DFT results

Calculations on NaTl-type LiZn(111) surface (14.0 Å film) with PBEsol yield a surface energy of 0.76 J/m².